How well do first-principles methods describe hexagonal Pt2Si?

### Density
| source | value | notes |
|---|---|---|
| r2SCAN | 15.9 g/cm³ | calculated |
| PBEsol | 16.11 g/cm³ | calculated |
| PBE | 15.56 g/cm³ | calculated |
| lab | 16.271 g/cm³ | β, Fe2P type, X-ray density |

### Lattice constant a
| source | value | notes |
|---|---|---|
| PBEsol | 6.491 Å | calculated |
| PBE | 6.53 Å | calculated |
| r2SCAN | 6.475 Å | calculated |
| lab | 6.44 Å | Fe2P type |
| lab | 6.436 Å | β, Fe2P type |
| lab | 6.525 Å | C22 |
| lab | 6.43 Å | hP9 |

### Lattice constant c
| source | value | notes |
|---|---|---|
| PBEsol | 3.544 Å | calculated |
| r2SCAN | 3.614 Å | calculated |
| PBE | 3.623 Å | calculated |
| lab | 3.573 Å | Fe2P type |
| lab | 3.569 Å | β, Fe2P type |
| lab | 3.606 Å | β, Fe2P type |